DFT results

Within r²SCAN, WRu3 [I4/mmm] is found to have a smallest ruthenium–ruthenium separation d_min of 2.70 Å and a NN W–Ru separation of 2.70 Å.
Within r²SCAN, La2Fe2Al [P4/mbm] is found to have a worst-axis resistivity scaling figure of merit ρ_0 × λ of 19.4 ×10⁻¹⁶ Ω m² and a current spin polarization of 23 %.